Simulation summary

Formula	Symmetry	System	Functional	Remark	Result
monoclinic HfO₂	P2₁/c	pair made of substitutional Ca on the Hf site and substitutional Ti on the Hf site, in the q = -2 charge state	r2SCAN	such values missed their lab check	O 1s initial-state CLS (binding-energy scale, perfect-crystal reference) of one atom at a distance of 4.2 Å from the defect centre -0.82 eV
HfZrO₄	Pc	pair made of substitutional Mg on the Hf site and substitutional Si on the Hf site, polar orthorhombic, layer-by-layer Hf/Zr ordering on (001), defect charge -2	r2SCAN	such values missed their lab check	O 1s initial-state CLS (binding-energy scale, perfect-crystal reference) of one atom at a distance of 1.0 Å from the defect centre -0.06 eV; O 1s initial-state CLS (binding-energy scale, perfect-crystal reference) of one atom at a distance of 1.6 Å from the defect centre 0.50 eV; mean initial-state O 1s binding energy shift of 2 atoms at 2.2 Å from the defect centre, relative to the pristine crystal 0.49 eV; O 1s initial-state CLS (binding-energy scale, perfect-crystal reference) of one atom at a distance of 2.6 Å from the defect centre -0.73 eV; O 1s initial-state CLS (binding-energy scale, perfect-crystal reference) of one atom at a distance of 2.9 Å from the defect centre -0.78 eV; O 1s BE shift vs. the defect-free crystal in the initial-state approximation (single atom 3.2 Å from the defect centre, 3rd highest in value of 3 environments at this distance) -0.85 eV
beta-Ga2O3	C2/m	Ti on Ga's site next to Zn on Ga's site, charge 0, on the Ga site with 6 O at 1.94 to 2.07 Å	r2SCAN	such values missed their lab check	O 1s initial-state CLS (binding-energy scale, perfect-crystal reference) of one atom at a distance of 1.3 Å from the defect centre 0.46 eV; O 1s initial-state CLS (binding-energy scale, perfect-crystal reference) of one atom at a distance of 1.5 Å from the defect centre -0.10 eV; O 1s BE shift vs. the defect-free crystal in the initial-state approximation (single atom 2.5 Å from the defect centre, 3rd highest in value of 3 environments at this distance) -0.35 eV; initial-state ΔE_B(O 1s) w.r.t. perfect crystal (one atom at r = 2.5 Å from defect center, 2nd highest value of 3 site types at this r) -0.24 eV; initial-state O 1s core-level binding-energy shift relative to the perfect crystal (single atom 2.5 Å from the defect center, highest value among 3 inequivalent sites at that distance) 0.43 eV; O 1s initial-state CLS (binding-energy scale, perfect-crystal reference) of one atom at a distance of 2.6 Å from the defect centre 0.07 eV
A-type La₂O₃	-	pair made of substitutional Zr on the La site and a H interstitial defect, charge state +2, at the O site coordinated by 4 La at 2.37–2.45 Å	r2SCAN	such values missed their lab check	O 1s initial-state CLS (binding-energy scale, perfect-crystal reference) of one atom at a distance of 3.5 Å from the defect centre 0.29 eV; O 1s initial-state CLS (binding-energy scale, perfect-crystal reference) of one atom at a distance of 3.8 Å from the defect centre 0.29 eV